Simulation summary

According to DFT-r2SCAN, rhombohedral GST124 (remark: doubtful) has an electronic DOS in a window of about ±0.2 eV centered on the Fermi energy of 0.304 states/eV per atom.

According to DFT-PBE, a FeCo(001) slab (space group #74) (11.9 Å thick layer) has an electronic DOS in a window of about ±0.2 eV centered on the Fermi energy of 0.724 states/eV per atom, a spin polarization near EF of -56.35 % and a max. atomic spin moment ms of 2.836 μB.

At the DFT-r2SCAN level, the (100) surface of costibite (cobalt antimony sulfide) (9.0 Å thick layer) shows an electronic DOS in a window of about ±0.2 eV centered on the Fermi energy of 0.549 states/eV per atom.

According to DFT-PBEsol, a NbTiHfN3(010) slab (space group #44) (4.4 Å thick layer) has an electronic DOS in a window of about ±0.2 eV centered on the Fermi energy of 0.508 states/eV per atom.

At the DFT-PBEsol level, a titanium digermanide(010) slab (space group #71) (7.0 Å thick layer) shows an electronic DOS in a window of about ±0.2 eV centered on the Fermi energy of 0.631 states/eV per atom.

At the LDA (VWN) level, a sheet of VS2 (space group P-3m1) (3 layers) shows an electronic DOS in a window of about ±0.2 eV centered on the Fermi energy of 0.675 states/eV per atom.

At the DFT (LDA) level, a sheet of 1T-tantalum(IV) sulfide (5 layers thick) shows an electronic DOS in a window of about ±0.2 eV centered on the Fermi energy of 0.484 states/eV per atom.

According to DFT-PBEsol, gold (space group #225) has an electronic DOS in a window of about ±0.2 eV centered on the Fermi energy of 0.283 states/eV per atom and an average band velocity magnitude at EF of 13.39 10⁵ m/s.

According to DFT-PBE, the (11-20) surface of CrSi (space group P63/mmc) (8.3 Å film) (remark: doubtful) has an electronic DOS in a window of about ±0.2 eV centered on the Fermi energy of 0.389 states/eV per atom and a spin polarization near EF of -7.71 %.

According to WC, a hafnium mononitride(10-10) slab (space group #194) (10.9 Å thick layer) has an electronic DOS in a window of about ±0.2 eV centered on the Fermi energy of 0.382 states/eV per atom.

According to DFT-PBEsol, the (010) surface of Fe5Co (space group Cmmm) (17.9 Å film) has an electronic DOS in a window of about ±0.2 eV centered on the Fermi energy of 0.786 states/eV per atom, a spin polarization near EF of 4.12 % and a max. atomic spin moment ms of 2.590 μB.

At the DFT-PBEsol level, an Al4ZnCu(100) slab (space group #97) (9.1 Å thick layer) shows an electronic DOS in a window of about ±0.2 eV centered on the Fermi energy of 0.392 states/eV per atom.

At the DFT-r2SCAN level, a (001) film of manganese ditelluride (thickness ≈ 8 Å, Sn substituted for the outermost Mn) shows an electronic DOS in a window of about ±0.2 eV centered on the Fermi energy of 0.412 states/eV per atom, a spin polarization near EF of 22.95 % and a max. atomic spin moment ms of 3.505 μB.

According to PBEsol+D3(BJ), the (0001) surface of InCu3O2 (space group R-3m) (16.2 Å film) has an electronic DOS in a window of about ±0.2 eV centered on the Fermi energy of 0.051 states/eV per atom.

At the DFT-PBE level, a θ-CuAl2(101) slab (space group #140) (9.5 Å thick layer) shows an electronic DOS in a window of about ±0.2 eV centered on the Fermi energy of 0.396 states/eV per atom.

According to DFT-PBE, a VTaC2(11-20) slab (space group #166) (9.2 Å thick layer) has an electronic DOS in a window of about ±0.2 eV centered on the Fermi energy of 0.472 states/eV per atom.

At the DFT (LDA) level, the (010) surface of marcasite FeTe2 (space group Pnnm) (9.4 Å film) (remark: doubtful) shows an electronic DOS in a window of about ±0.2 eV centered on the Fermi energy of 0.995 states/eV per atom.

At the DFT-PBE level, the (110) surface of KIn3 (space group Fm-3m) (5.4 Å film) (remark: doubtful) shows an electronic DOS in a window of about ±0.2 eV centered on the Fermi energy of 0.459 states/eV per atom.

According to PBE+D3(BJ), a sheet of Ta2PdS2Se4 (space group #8) (2 layers thick) has an electronic DOS in a window of about ±0.2 eV centered on the Fermi energy of 0.148 states/eV per atom.

According to DFT-PBEsol, the (0001) surface of alpha-Ti (space group P63/mmc) (9.3 Å film) has an electronic DOS in a window of about ±0.2 eV centered on the Fermi energy of 1.729 states/eV per atom.

According to DFT-PBEsol, a fluorite-type cobalt disilicide(111) slab (space group #225) (12.4 Å thick layer) has an electronic DOS in a window of about ±0.2 eV centered on the Fermi energy of 0.531 states/eV per atom.

At the DFT-PBEsol level, a B2 NiBe(110) slab (7.3 Å thick layer) shows an electronic DOS in a window of about ±0.2 eV centered on the Fermi energy of 0.481 states/eV per atom.

According to DFT (LDA), Bi2SbGaTe6 (space group #8) (remark: doubtful) has an electronic DOS in a window of about ±0.2 eV centered on the Fermi energy of 0.150 states/eV per atom.

According to DFT (LDA), monoclinic tantalum ditelluride (space group #12) has an electronic DOS in a window of about ±0.2 eV centered on the Fermi energy of 0.393 states/eV per atom.